Relaxed structures from a DFT study of Zn on Al's site near the interface of amorphous Al2O3 on amorphous InGa3Zn2O8

They can include metastable forms and reference structures, such as a clean host or a free molecule. Learned potentials proposed many of the starting structures, and made any amorphous part.

A periodic cell (Al51Ga30In10O158Zn21, charge +1), relaxed in r2SCAN:
270
Lattice="11 0 0 0 11 0 0 0 25.3497" pbc="T T T"
Ga 8.376 3.878 0.227
O 7.881 9.375 0.245
O 0.293 9.901 0.292
In 2.512 3.892 0.44
Zn 7.603 0.338 0.733
Zn 3.603 0.682 0.705
O 5.6 7.165 0.708
Ga 9.599 9.084 0.949
Ga 5.538 5.208 0.973
Ga 3.423 7.322 1.031
O 5.776 3.183 1.215
O 8.957 5.444 1.157
O 3.679 5.452 1.187
O 1.514 7.723 1.228
In 10.993 6.174 1.28
O 9.01 2.802 1.603
O 2.979 2.292 1.699
Zn 10.957 2.862 1.715
O 3.304 10.096 1.739
O 0.375 0.976 1.78
Zn 1.447 9.733 1.918
O 6.285 0.339 2.175
O 9.008 10.554 2.15
O 9.873 7.786 2.348
O 0.797 4.457 2.37
Ga 6.048 2.08 2.623
O 6.007 5.497 2.804
Zn 8.308 6.394 2.762
O 3.942 7.81 2.793
O 7.253 7.995 3.041
Ga 10.304 0.379 3.193
Zn 8.728 3.657 3.271
Ga 5.632 7.273 3.332
Ga 2.822 2.014 3.482
Ga 3.864 9.866 3.461
In 7.304 10.003 3.464
O 0.399 9.83 3.627
O 7.307 2.442 3.916
O 4.656 2.513 3.869
Zn 4.761 4.539 3.88
O 0.955 6.701 3.898
Ga 10.728 8.072 3.97
O 2.868 0.342 4.14
Ga 1.292 4.803 4.132
O 10.038 1.862 4.316
O 8.726 5.231 4.289
Zn 2.783 7.155 4.32
O 5.439 9.765 4.395
O 1.806 2.978 4.632
O 3.16 5.256 4.743
O 8.673 10.677 4.925
O 2.987 8.914 5.051
Ga 8.31 1.52 5.201
O 5.244 7.238 5.176
Zn 1.631 10.349 5.168
Ga 5.454 2.424 5.588
O 5.879 4.232 5.602
O 10.059 8.002 5.647
O 0.524 4.702 5.872
Zn 10.675 2.914 5.97
Ga 4.664 8.863 5.985
O 6.654 1.141 6.116
In 7.784 4.958 6.17
Zn 4.745 5.84 6.317
O 8.729 2.877 6.482
Zn 10.758 6.344 6.612
In 2.385 3.826 6.668
In 9.137 9.568 6.693
O 0.591 10.311 6.729
O 4.025 2.43 6.765
O 4.569 10.452 7.003
O 7.106 9.142 7.206
O 9.153 5.774 7.43
Ga 6.35 10.8 7.413
O 6.281 6.023 7.545
O 1.371 7.061 7.451
O 0.885 2.513 7.567
O 3.686 5.109 7.733
Zn 1.404 0.664 7.831
O 4.25 8.049 7.771
Ga 0.886 8.756 7.79
O 8.838 0.245 8.067
Ga 4.443 1.872 8.46
In 8.035 2.218 8.458
O 10.133 8.848 8.459
O 6.139 1.16 8.712
Zn 2.94 6.764 8.681
Ga 3.872 9.785 8.679
In 6.217 7.804 8.78
O 3.131 0.697 8.876
O 7.12 4.06 8.906
Ga 5.408 4.821 8.874
O 2.06 9.442 8.978
Zn 8.818 5.154 9.223
Ga 0.364 2.797 9.508
O 9.581 3.249 9.482
O 4.566 3.27 9.645
O 5.529 9.692 9.61
O 0.254 0.85 9.727
O 1.785 4.02 9.675
Ga 9.582 10.928 9.777
O 4.936 6.293 9.914
O 7.86 7.165 9.912
Ga 9.557 7.869 9.901
O 10.268 6.221 10.174
Zn 1.929 0.029 10.383
Zn 6.305 0.225 10.589
O 8.21 1.002 10.557
O 2.369 6.955 10.648
Ga 3.149 3.344 10.803
O 9.755 9.453 10.955
In 0.927 5.418 11.067
O 3.078 9.848 11.335
O 2.513 1.754 11.479
O 0.169 3.287 11.583
In 9.134 2.592 11.669
Zn 7.758 6.304 11.741
Ga 4.335 6.422 11.688
Ga 2.243 8.367 11.918
O 5.327 1.044 12.048
O 3.53 4.691 12.013
O 8.262 4.482 12.155
O 6.01 6.963 12.336
Zn 3.661 0.24 12.552
Ga 1.06 1.658 12.726
O 10.275 1.129 12.838
Ga 9.824 9.093 12.802
O 8.46 7.835 12.92
O 0.642 8.395 12.945
O 3.475 7.494 13.013
O 0.617 5.717 13.05
Ga 6.172 1.892 13.399
O 1.919 0.111 13.458
Ga 6.692 8.246 13.517
O 8.016 2.155 13.622
O 5.954 3.702 13.628
Zn 10.987 4.078 13.696
Al 7.776 4.122 13.839
Zn 4.063 4.16 13.765
O 6.57 10.047 13.765
O 1.405 2.864 14.023
Al 0.72 7.035 14.142
O 9.686 10.025 14.377
Ga 9.438 0.963 14.567
O 9.405 4.189 14.711
O 7.415 5.653 14.767
Al 3.709 7.507 14.84
O 4.188 5.715 15.03
O 5.517 1.377 15.107
O 5.755 7.641 15.088
O 3.33 9.33 15.065
Al 1.958 10.494 15.09
O 2.048 6.763 15.222
O 10.346 7.257 15.194
Al 6.484 10.86 15.298
O 3.301 3.439 15.528
Al 8.831 6.397 15.618
Al 5.846 5.817 15.65
O 10.537 1.951 15.837
Al 1.456 2.517 15.796
Al 9.956 8.953 15.819
O 8.081 0.382 15.903
Al 2.543 5.131 15.884
O 2.278 0.945 16.035
O 0.649 9.661 16.035
O 8.32 8.148 16.069
Al 4.806 2.707 16.165
O 0.866 4.276 16.183
Al 9.849 3.597 16.405
O 5.844 4.13 16.476
O 5.761 9.818 16.504
Al 6.644 8.224 16.706
Al 4.078 9.4 16.684
O 8.143 2.886 16.987
O 9.01 5.227 16.986
O 4.04 7.681 16.956
O 6.66 6.392 17.213
Al 7.35 4.433 17.376
Al 8.054 1.219 17.475
O 2.694 5.334 17.63
O 4.377 1.938 17.655
O 2.944 10.2 17.663
O 1.607 2.514 17.82
Al 1.163 9.626 17.771
Al 2.743 1.028 17.916
Al 2.939 7.005 18.142
O 10.368 3.47 18.24
Al 1.237 4.339 18.197
O 1.47 7.964 18.249
O 10.277 9.109 18.194
O 6.62 0.632 18.334
O 6.945 8.573 18.442
O 9.44 0.817 18.507
O 0.964 0.195 18.627
Al 0.007 1.813 18.586
O 0.189 5.746 18.622
Al 7.316 6.859 18.921
Al 9.525 5.057 18.974
Al 10.815 7.46 18.959
O 7.568 4.793 19.104
Al 5.211 1.576 19.204
O 9.064 6.875 19.153
Al 6.476 10.091 19.357
Al 9.542 10.251 19.379
O 3.482 0.949 19.677
O 4.845 9.355 19.71
O 3.561 6.832 19.773
O 1.944 4.254 20.025
O 6.029 2.929 20.138
O 6.057 6.475 20.122
O 0.539 1.886 20.305
O 8.031 10.061 20.258
Al 1.072 0.14 20.506
Al 6.232 4.719 20.523
O 5.794 0.477 20.628
O 2.217 9.744 20.629
O 9.844 4.695 20.706
Al 3.018 5.484 20.748
O 0.265 7.486 20.7
Al 4.974 7.822 20.668
Al 3.89 10.512 20.693
O 10.521 10.312 20.819
Al 1.409 3.049 21.227
O 4.439 4.625 21.388
Al 6.634 1.834 21.484
Al 0.116 5.787 21.562
Al 1.829 8.173 21.565
O 6.323 8.573 21.691
O 1.883 6.27 21.865
O 3.68 8.17 21.931
Al 7.699 9.576 21.931
O 8.32 2.336 21.976
O 7.258 4.879 22.045
Al 8.919 4.17 22.15
O 1.106 0.38 22.31
O 2.775 2.449 22.253
O 0.546 4.017 22.401
O 4.012 10.929 22.508
Al 10.715 10.178 22.632
Al 4.205 3.411 22.668
O 9.881 6.04 22.804
O 9.185 9.056 22.756
O 7.188 0.096 22.88
O 5.699 2.474 22.854
Al 2.576 0.831 23.065
O 0.903 8.811 23.063
O 5.088 6.387 23.447
Al 8.522 1.357 23.475
Al 6.672 5.765 23.469
Al 4.297 7.915 23.532
Al 9.335 7.474 23.584
Al 5.464 10.811 23.559
O 10.026 0.483 23.901
O 9.33 3.75 23.931
Al 0.096 3.982 24.075
O 7.661 7.112 24.07
O 5.469 9.145 24.178
O 4.101 3.513 24.432
O 2.165 0.571 24.724
O 2.959 8.003 24.668
Al 5.754 2.608 24.776
O 6.701 4.572 24.839
Al 1.132 8.385 24.815
O 5.164 0.883 24.917
O 7.584 1.927 24.879
O 0.973 5.176 25.018
O 10.348 7.701 25.026
O 0.565 2.61 25.096
Al 6.67 8.201 25.103
Al 0.453 0.762 25.251

A periodic cell (Al51Ga30In10O158Zn21, net moment 1 μB), relaxed in r2SCAN:
270
Lattice="11 0 0 0 11 0 0 0 25.3497" pbc="T T T"
Ga 8.362 3.882 0.22
O 7.861 9.368 0.241
O 0.283 9.903 0.281
In 2.509 3.899 0.423
Zn 7.557 0.325 0.698
Zn 3.601 0.69 0.683
O 5.633 7.188 0.779
Ga 9.586 9.09 0.927
Ga 5.539 5.226 0.954
Ga 3.413 7.331 1.013
O 5.771 3.183 1.202
O 8.944 5.446 1.153
O 3.68 5.464 1.162
O 1.5 7.723 1.21
In 10.972 6.183 1.25
O 8.981 2.806 1.609
O 2.976 2.299 1.685
Zn 10.928 2.867 1.691
O 3.288 10.112 1.726
O 0.363 0.984 1.764
Zn 1.437 9.723 1.898
O 8.988 10.557 2.133
O 6.268 0.346 2.168
O 0.769 4.464 2.34
O 9.862 7.796 2.334
Ga 6.029 2.087 2.611
Zn 8.3 6.409 2.743
O 6.005 5.484 2.797
O 3.919 7.824 2.776
O 7.259 7.988 3.126
Ga 10.288 0.383 3.162
Zn 8.682 3.683 3.254
Ga 5.616 7.27 3.285
Ga 3.848 9.867 3.444
In 7.285 10.007 3.445
Ga 2.807 2.014 3.465
O 0.38 9.837 3.606
O 7.276 2.449 3.928
O 4.641 2.526 3.862
Zn 4.755 4.561 3.886
O 0.955 6.723 3.89
Ga 10.719 8.076 3.958
O 2.861 0.345 4.131
Ga 1.26 4.815 4.085
O 10.024 1.855 4.299
O 8.732 5.247 4.278
Zn 2.805 7.138 4.324
O 5.42 9.788 4.386
O 1.747 2.945 4.603
O 3.103 5.208 4.674
O 8.648 10.686 4.908
O 2.957 8.916 5.041
O 5.156 7.22 5.131
Zn 1.608 10.346 5.135
Ga 8.314 1.532 5.193
Ga 5.483 2.445 5.557
O 5.897 4.255 5.599
O 10.074 8.027 5.652
O 0.523 4.716 5.833
Zn 10.701 2.929 5.899
Ga 4.644 8.86 5.948
O 6.67 1.169 6.138
In 7.805 5.013 6.162
Zn 4.806 5.848 6.376
O 8.749 2.901 6.468
In 2.431 3.868 6.545
Zn 10.758 6.342 6.602
O 4.042 2.444 6.73
In 9.122 9.587 6.663
O 0.576 10.332 6.708
O 4.561 10.453 6.979
O 7.106 9.155 7.203
O 9.168 5.778 7.446
Ga 6.333 10.809 7.401
O 0.938 2.538 7.536
O 1.312 7.08 7.529
O 6.323 5.988 7.614
O 3.635 5.112 7.735
Zn 1.47 0.665 7.764
O 4.252 8.056 7.752
Ga 0.858 8.79 7.788
O 8.831 0.284 8.02
Ga 4.434 1.916 8.439
In 8.017 2.238 8.411
O 10.108 8.959 8.506
Zn 2.949 6.775 8.635
O 6.117 1.176 8.706
Ga 3.876 9.788 8.652
In 6.213 7.797 8.755
O 3.139 0.725 8.855
Ga 5.455 4.825 8.925
O 2.06 9.486 8.943
O 7.121 3.99 9.125
Zn 8.768 5.173 9.212
Ga 0.333 2.736 9.358
O 9.596 3.247 9.5
O 4.477 3.306 9.634
O 5.525 9.692 9.587
O 0.264 0.833 9.665
Ga 9.607 10.882 9.703
O 4.941 6.303 9.933
O 7.842 7.215 9.935
Ga 9.533 7.907 9.915
O 1.597 3.962 9.953
O 10.227 6.254 10.197
Zn 1.948 0.055 10.352
O 8.211 0.934 10.522
Zn 6.301 0.215 10.556
O 2.412 7.036 10.649
Ga 3.132 3.343 10.872
O 9.775 9.466 10.986
In 0.945 5.617 11.054
O 3.101 9.866 11.301
O 2.546 1.724 11.516
In 8.934 2.598 11.569
Zn 7.752 6.328 11.744
Ga 4.352 6.448 11.699
O 10.964 2.91 11.858
O 5.369 1.047 12.043
O 3.55 4.711 12.041
Ga 2.27 8.424 11.966
O 8.257 4.506 12.165
O 6.017 6.975 12.366
Zn 3.727 0.21 12.542
Ga 1.145 1.555 12.805
Ga 9.831 9.086 12.828
O 10.35 0.94 12.89
O 8.462 7.845 12.941
O 0.637 8.337 12.936
O 0.576 5.646 13.039
O 3.494 7.52 13.03
Ga 6.201 1.863 13.423
O 1.997 0.014 13.478
Ga 6.7 8.253 13.55
O 8.062 2.096 13.572
O 6.004 3.676 13.646
Zn 10.971 3.97 13.669
Zn 4.117 4.171 13.784
O 6.56 10.056 13.792
Al 7.801 4.143 13.854
O 1.445 2.811 14.051
Al 0.7 6.975 14.141
O 9.7 10.028 14.408
Ga 9.419 0.961 14.639
O 9.404 4.111 14.71
O 7.441 5.672 14.77
Al 3.721 7.501 14.866
O 4.217 5.72 15.036
O 5.53 1.378 15.125
O 5.777 7.649 15.118
O 3.378 9.309 15.108
Al 2.023 10.476 15.142
O 2.055 6.73 15.192
O 10.35 7.254 15.214
Al 6.472 10.852 15.334
O 3.333 3.447 15.534
Al 5.87 5.829 15.67
Al 8.819 6.436 15.668
Al 1.482 2.515 15.821
O 8.069 0.383 15.927
O 10.546 1.93 15.856
Al 2.548 5.116 15.889
Al 9.997 8.956 15.896
O 2.313 0.953 16.042
O 0.69 9.657 16.037
O 8.334 8.179 16.085
Al 4.822 2.715 16.189
O 0.875 4.261 16.168
Al 9.865 3.595 16.413
O 5.865 4.138 16.482
O 5.771 9.809 16.54
Al 6.668 8.229 16.743
Al 4.1 9.366 16.746
O 8.147 2.875 16.996
O 9.016 5.213 16.973
O 4.043 7.645 16.975
O 6.698 6.398 17.216
Al 7.369 4.424 17.393
Al 8.046 1.218 17.509
O 2.701 5.319 17.629
O 4.388 1.942 17.672
O 2.944 10.199 17.66
O 1.619 2.516 17.819
Al 1.184 9.622 17.782
Al 2.753 1.025 17.929
O 10.273 9.108 18.133
O 10.376 3.462 18.236
Al 1.241 4.345 18.219
Al 2.933 6.983 18.168
O 1.475 7.959 18.24
O 6.615 0.622 18.346
O 9.449 0.811 18.5
O 6.957 8.567 18.469
O 0.968 0.196 18.616
Al 0.012 1.81 18.584
O 0.19 5.745 18.577
Al 9.546 5.07 18.978
Al 7.333 6.856 18.95
Al 10.829 7.441 18.973
O 7.582 4.79 19.112
O 9.072 6.876 19.14
Al 5.213 1.562 19.225
Al 6.471 10.077 19.398
Al 9.547 10.241 19.363
O 3.485 0.934 19.683
O 4.822 9.356 19.666
O 3.545 6.825 19.794
O 1.948 4.26 20.035
O 6.037 2.921 20.138
O 6.046 6.462 20.112
O 0.548 1.884 20.294
O 8.049 10.085 20.252
Al 1.072 0.139 20.501
Al 6.225 4.714 20.53
O 5.803 0.471 20.64
O 2.197 9.735 20.609
O 9.871 4.7 20.697
O 0.281 7.491 20.692
Al 4.99 7.84 20.662
Al 3.869 10.473 20.69
Al 3.012 5.489 20.795
O 10.525 10.314 20.798
Al 1.401 3.054 21.226
O 4.448 4.617 21.39
Al 6.648 1.831 21.487
Al 0.14 5.821 21.549
Al 1.822 8.14 21.546
O 6.331 8.587 21.654
O 1.9 6.244 21.936
O 3.682 8.201 21.911
Al 7.697 9.57 21.913
O 8.328 2.345 21.976
O 7.264 4.885 22.042
Al 8.945 4.208 22.148
O 2.772 2.448 22.244
O 1.101 0.379 22.302
O 0.524 3.991 22.404
O 4.005 10.93 22.499
Al 10.715 10.166 22.61
Al 4.204 3.405 22.661
O 9.184 9.054 22.744
O 9.879 6.029 22.794
O 7.193 0.096 22.878
O 5.701 2.475 22.85
Al 2.572 0.83 23.052
O 0.901 8.812 23.053
Al 8.526 1.361 23.466
Al 6.652 5.769 23.457
O 5.077 6.387 23.492
Al 4.288 7.91 23.508
Al 5.462 10.795 23.541
Al 9.326 7.468 23.564
O 10.025 0.481 23.893
O 9.324 3.758 23.939
Al 0.088 3.984 24.07
O 7.657 7.107 24.062
O 5.45 9.142 24.183
O 4.093 3.494 24.426
O 2.159 0.577 24.712
O 2.955 8.016 24.659
Al 5.753 2.604 24.764
O 6.694 4.573 24.833
Al 1.127 8.387 24.794
O 5.175 0.872 24.907
O 7.583 1.928 24.871
O 0.968 5.178 25.009
O 10.336 7.705 25.01
O 0.556 2.612 25.092
Al 6.651 8.189 25.088
Al 0.445 0.763 25.231

A periodic cell (Al51Ga30In10O158Zn21, net moment 1 μB), relaxed in r2SCAN:
270
Lattice="11 0 0 0 11 0 0 0 25.3497" pbc="T T T"
Ga 8.356 3.885 0.228
O 7.861 9.37 0.235
O 0.276 9.898 0.28
In 2.501 3.897 0.437
Zn 7.566 0.324 0.712
Zn 3.599 0.679 0.686
O 5.617 7.187 0.767
Ga 9.581 9.08 0.933
Ga 5.533 5.223 0.959
Ga 3.411 7.331 1.012
O 5.774 3.179 1.206
O 8.941 5.443 1.163
O 3.675 5.463 1.162
O 1.496 7.719 1.206
In 10.971 6.176 1.26
O 8.975 2.801 1.609
O 2.98 2.289 1.682
Zn 10.92 2.857 1.697
O 3.291 10.099 1.724
O 0.36 0.976 1.761
Zn 1.439 9.714 1.895
O 8.984 10.545 2.142
O 6.271 0.332 2.176
O 0.782 4.448 2.332
O 9.86 7.786 2.336
Ga 6.035 2.077 2.612
O 6.006 5.485 2.796
Zn 8.298 6.395 2.768
O 3.915 7.817 2.778
O 7.255 7.986 3.113
Ga 10.292 0.368 3.161
Zn 8.686 3.665 3.267
Ga 5.614 7.269 3.289
Ga 3.849 9.85 3.445
Ga 2.818 2.001 3.462
In 7.288 10.002 3.473
O 0.384 9.824 3.601
O 7.282 2.428 3.931
O 4.648 2.518 3.861
Zn 4.771 4.552 3.896
O 0.958 6.702 3.874
Ga 10.724 8.061 3.958
O 2.864 0.331 4.127
Ga 1.272 4.795 4.084
O 10.022 1.847 4.282
O 8.73 5.227 4.296
Zn 2.804 7.12 4.334
O 5.416 9.775 4.401
O 1.755 2.93 4.593
O 3.112 5.192 4.674
O 8.667 10.666 4.933
O 2.95 8.903 5.041
O 5.146 7.214 5.128
Zn 1.605 10.339 5.13
Ga 8.322 1.512 5.2
Ga 5.492 2.43 5.556
O 5.918 4.235 5.606
O 10.073 8.001 5.644
O 0.538 4.691 5.834
Zn 10.714 2.899 5.879
Ga 4.623 8.842 5.962
O 6.667 1.136 6.115
In 7.831 4.979 6.202
Zn 4.834 5.838 6.37
O 8.765 2.855 6.485
In 2.445 3.846 6.549
Zn 10.784 6.329 6.6
O 4.048 2.407 6.728
In 9.159 9.568 6.699
O 0.596 10.293 6.716
O 4.549 10.436 7
O 7.126 9.152 7.221
Ga 6.33 10.791 7.375
O 0.949 2.46 7.471
O 9.221 5.73 7.466
O 1.391 7.042 7.469
O 6.353 6 7.599
O 3.692 5.068 7.723
Zn 1.515 0.609 7.766
O 4.26 8.036 7.764
Ga 0.901 8.734 7.777
O 8.892 0.247 8.081
Ga 4.459 1.89 8.435
In 8.047 2.205 8.457
O 10.156 8.819 8.46
O 6.138 1.135 8.695
Zn 2.966 6.706 8.653
Ga 3.889 9.759 8.679
In 6.233 7.791 8.762
O 3.151 0.726 8.902
Ga 5.483 4.808 8.898
O 2.067 9.481 8.946
O 7.156 3.99 9.062
Zn 8.818 5.144 9.238
Ga 0.387 2.746 9.276
O 9.649 3.222 9.502
O 4.559 3.265 9.646
O 5.514 9.661 9.637
O 0.269 0.866 9.74
O 1.72 3.954 9.731
Ga 9.594 10.936 9.799
O 4.938 6.282 9.909
O 7.864 7.192 9.931
Ga 9.572 7.856 9.902
O 10.248 6.211 10.278
Zn 1.928 0.037 10.37
O 8.197 1.005 10.549
Zn 6.291 0.221 10.565
O 2.376 6.94 10.663
Ga 3.144 3.32 10.797
O 9.764 9.448 10.959
In 0.923 5.385 11.109
O 3.035 9.853 11.351
O 2.494 1.78 11.572
In 9.135 2.611 11.624
Zn 7.739 6.31 11.726
Ga 4.304 6.447 11.659
O 0.139 3.323 11.825
Ga 2.22 8.358 11.925
O 5.312 1.031 12.042
O 3.512 4.691 11.993
O 8.27 4.496 12.17
O 5.985 6.955 12.346
Zn 3.633 0.247 12.561
O 10.201 1.009 12.748
Ga 0.964 1.611 12.71
Ga 9.809 9.087 12.807
O 8.444 7.829 12.934
O 0.618 8.375 12.945
O 3.464 7.507 13.028
O 0.802 5.688 13.134
Ga 6.167 1.881 13.381
O 1.894 0.124 13.488
Ga 6.677 8.241 13.519
O 8.014 2.16 13.612
O 5.963 3.691 13.62
Zn 10.906 4.132 13.659
Zn 4.136 4.259 13.726
Al 7.764 4.141 13.841
O 6.564 10.048 13.77
O 1.016 2.649 14.245
Al 0.735 7.054 14.174
O 9.665 9.995 14.402
Ga 9.344 0.9 14.473
O 9.381 4.261 14.736
O 7.376 5.663 14.77
Al 3.715 7.543 14.854
O 4.167 5.725 15.045
O 5.49 1.382 15.092
O 5.734 7.654 15.096
O 3.345 9.36 15.092
Al 1.965 10.516 15.119
O 10.342 7.252 15.205
O 2.053 6.83 15.277
Al 6.449 10.859 15.301
O 3.25 3.438 15.457
Al 8.816 6.393 15.607
O 10.473 1.953 15.742
Al 5.826 5.839 15.678
O 8.05 0.397 15.885
Al 1.585 2.568 15.932
Al 2.519 5.184 15.89
Al 9.956 8.944 15.873
O 0.65 9.678 16.038
O 2.302 0.957 16.078
O 8.306 8.139 16.07
Al 4.781 2.709 16.151
O 0.87 4.287 16.202
Al 9.842 3.66 16.414
O 5.816 4.131 16.472
O 5.754 9.822 16.515
Al 6.64 8.229 16.725
Al 4.076 9.399 16.727
O 8.139 2.898 16.961
O 8.984 5.242 16.993
O 4.045 7.681 16.976
O 6.639 6.394 17.225
Al 7.33 4.441 17.384
Al 8.03 1.231 17.465
O 2.701 5.339 17.633
O 4.361 1.956 17.654
O 2.926 10.194 17.682
O 1.617 2.533 17.84
Al 1.157 9.629 17.78
Al 2.744 1.007 17.957
O 10.362 3.46 18.216
Al 1.234 4.38 18.239
Al 2.931 7.015 18.165
O 1.456 7.966 18.241
O 10.26 9.118 18.151
O 6.606 0.642 18.323
O 6.941 8.582 18.449
O 9.446 0.826 18.458
O 0.958 0.215 18.623
Al -0.001 1.828 18.624
O 0.16 5.755 18.581
Al 7.309 6.874 18.943
Al 9.51 5.089 18.984
Al 10.807 7.456 18.981
O 7.561 4.789 19.106
Al 5.207 1.581 19.212
O 9.046 6.89 19.16
Al 6.459 10.092 19.383
Al 9.535 10.26 19.357
O 3.482 0.948 19.684
O 4.815 9.367 19.666
O 3.535 6.841 19.793
O 1.935 4.276 20.038
O 6.025 2.931 20.134
O 6.033 6.472 20.111
O 8.036 10.103 20.238
O 0.542 1.899 20.314
Al 1.064 0.145 20.514
Al 6.213 4.724 20.531
O 5.797 0.483 20.622
O 2.19 9.747 20.61
O 9.862 4.698 20.692
O 0.27 7.5 20.695
Al 4.983 7.852 20.664
Al 3.867 10.483 20.692
Al 3.006 5.506 20.799
O 10.507 10.339 20.799
Al 1.398 3.071 21.24
O 4.434 4.621 21.387
Al 6.638 1.838 21.485
Al 1.813 8.15 21.549
Al 0.128 5.829 21.552
O 6.326 8.597 21.648
O 1.89 6.255 21.938
O 3.674 8.213 21.913
Al 7.69 9.581 21.904
O 8.32 2.353 21.974
O 7.253 4.891 22.041
O 2.765 2.457 22.25
Al 8.936 4.22 22.153
O 1.096 0.383 22.308
O 0.514 4.008 22.409
O 4.004 10.942 22.495
Al 10.703 10.173 22.616
Al 4.198 3.416 22.669
O 9.174 9.058 22.736
O 5.694 2.483 22.849
O 9.854 6.035 22.782
O 7.183 0.105 22.866
Al 2.569 0.836 23.058
O 0.891 8.818 23.052
Al 8.518 1.367 23.465
Al 6.643 5.771 23.46
O 5.066 6.386 23.474
Al 4.281 7.91 23.509
Al 5.459 10.797 23.542
Al 9.313 7.473 23.563
O 10.016 0.482 23.89
O 9.316 3.761 23.941
Al 0.081 3.98 24.078
O 7.645 7.111 24.064
O 5.445 9.143 24.18
O 4.087 3.497 24.432
O 2.155 0.571 24.714
O 2.947 8.014 24.656
Al 5.747 2.604 24.769
O 6.687 4.576 24.835
Al 1.118 8.383 24.794
O 5.167 0.873 24.905
O 7.576 1.925 24.872
O 0.961 5.176 25.011
O 10.329 7.7 25.006
O 0.551 2.605 25.091
Al 6.645 8.195 25.092
Al 0.441 0.757 25.235
